reactant complex of the gas-phase reaction Ru(cyclo[CHCHCHCHN])(EtCp) + Si(OH)3(Si(OH)3) → Ru(cyclo[CHCHCHCHN])(Si(OH)3) + Si(OH)3(cyclo[C(CH2CH3)CHCHCHCH]), singlet; second reactant: a molecular model of an oxygen vacancy, which is an Si-Si bond; surface modeled: silica; PBE0-D3(BJ)//ωB97X-D3(BJ) (remark: not checked against measurements); relative enthalpy ΔH at 298 K (isolated reactants taken as zero) -55.8 kJ/mol
reactant complex of the gas-phase ligand exchange Ru(Me-amd)2(CO)2 + BCl3 → Ru(Me-amd)Cl(CO)2 + BCl2N(C(CH3)(NCH3))(CH3), singlet; Me-amd: N,N'-dimethylacetamidinate; r2SCAN-D4//ωB97X-D3(BJ) (remark: not checked against measurements); relative enthalpy ΔH at 298 K (isolated reactants taken as zero) -101.9 kJ/mol